- Ca4TeSIBr (space group P2/m, #10): PET-OMat-S (machine-learned potential) ΔH_f -1.54 eV per atom
- Al2NP (space group Pmm2, #25): DFT (PBEsol) density of states within about 0.4 eV of the Fermi energy 0.072 states/eV per atom, G_H 54.75 GPa, Young's modulus (Voigt–Reuss–Hill average) 138.9 GPa, isotropic Poisson ratio (VRH) 0.269, empirically estimated Vickers hardness 8.267 GPa, polycrystalline P-wave velocity 7.803 km s⁻¹
- LaCuN (space group P42/mmc, #131): MACE-MPA-0 (machine-learned potential) (remark: without LO-TO splitting) ω_max(Γ) 537 1/cm
- Pb3O4 (space group Pbam, #55), [010] axis strained uniaxially by +1.5%: PET-OMat-S (machine-learned potential) strain energy 0.785 meV per atom, axial stress under uniaxial loading (tensile positive) 0.931 GPa